DFT results

Compound & Case & Functional & Remark & Quadrupole coupling eQVzz/h of ²⁷Al [MHz] \\
\hline
AlN & Ca_Al-Vac_N complex, charge +1, spin 1/2, about Cs symmetry, nucleus: Al with 4 N at 1.87 to 1.93 Å, 2.97 Å from the atom with the most spin, mean of 2 alike & r2SCAN on HSE06 geometries & the sign means little, as η is near 1 & 3.41 \\